Compound  Symmetry  System  Method  Theoretical surface Eg for one spin channel of a metallic magnet [eV]
Co2SeS3  Pm, no. 6  face: (0 0 1)  the study of a magnetic slab (r2SCAN)  0.85